compound; space group; system; functional; remark; electrical resistivity as a 5 nm thin film at 295 K [μΩ·cm]; electrical resistivity as a 10 nm thin film at 295 K [μΩ·cm]; electrical resistivity as a 20 nm thin film at 295 K [μΩ·cm]
TiRuP; P6̄2m, #189; monocrystalline with (101̄0) top facet, current flow along [0001], zero surface specularity; RPBE + a Boltzmann size-effect model; "not checked against measurements; its bulk resistivity comes from a calculation that missed its lab check; the phonons aren't converged; the lattice has imaginary phonons at 295 K in one or more functionals; the mean free path is too short for Boltzmann transport to be reliable"; 202; 200; 199
LaCu2Si2; I4/mmm; (100) top surface, current in that plane and perpendicular to [010], single crystal with fully diffuse surfaces; r²SCAN + a Boltzmann size-effect model; "not checked against measurements; its bulk resistivity comes from a calculation that missed its lab check"; 24.7; 18.6; 15.3
Pd₃Be; Cmcm, #63; single-crystalline, (010) top surface, in-plane current with I ⟂ [100], specularity parameter p = 0 at all surfaces; r²SCAN + a Boltzmann size-effect model; "not checked against measurements; its bulk resistivity comes from a calculation that missed its lab check"; 17.0; 13.7; 11.2
LuCu2; Imma; (100) top surface, current in that plane and perpendicular to [010], single crystal with fully diffuse surfaces; r²SCAN + a Boltzmann size-effect model; "not checked against measurements; its bulk resistivity comes from a calculation that missed its lab check"; 44.6; 35.6; 30.8